Calculated properties

AlZr3Hf2 [R32, No. 155] by PBEsol → unit-cell edge length a 5.431 Å, unit cell dimension c 14.83 Å
TaHfTe4 [P2/m, No. 10], iodine on the tellurium site (ITe) (next to 1 Hf and 2 Ta), 6.25% I doping by rev-vdW-DF2 → unit-cell edge length a 6.594 Å, lattice parameter b 3.808 Å, unit cell dimension c 6.814 Å, average bond length at the dopant site (3 nearest neighbors) 2.978 Å, volume change per atom 1.616 %
TiSi2TaC4 [P3m1, No. 156] by PBE → unit-cell edge length a 3.227 Å, unit cell dimension c 10.81 Å
SnSi3C4 [P-43m, No. 215], boron on the carbon site (BC), sublattice concentration 1/16 by r2SCAN → unit-cell edge length a 4.545 Å, average bond length at the dopant site (4 nearest neighbors) 2.037 Å, volume change per atom 1.255 %
ZrHfBa2O6 [Fm-3m, No. 225] by PBEsol → unit-cell edge length a 8.330 Å
HfTiB4 [P6/mmm], V substituting for Ti, 1 in 4 by r2SCAN → unit-cell edge length a 3.079 Å, unit cell dimension c 6.653 Å, average bond length at the dopant site (12 nearest neighbors) 2.368 Å, volume change per atom -1.109 %
γ-trisilicon tetranitride [Fd-3m, No. 227], indium on the silicon site (InSi) (6-fold site), sublattice concentration 1/12 by PBE → unit-cell edge length a 7.933 Å, average bond length at the dopant site (6 nearest neighbors) 2.119 Å, volume change per atom 4.796 %
W4S5Te3 [Pm, No. 6] by PBE+D3(BJ) → unit-cell edge length a 5.654 Å, lattice parameter b 3.274 Å, unit cell dimension c 12.90 Å